Calculated properties

triclinic ordered Ge0.0625Si0.9375 in P-1, #2 by r2SCAN meta-GGA -> electron effective mass at 27° from the normal to the ab plane 0.29 m_0, effective electron mass along a direction 21° from [010] 0.29 m_0, effective electron mass along a* 0.29 m_0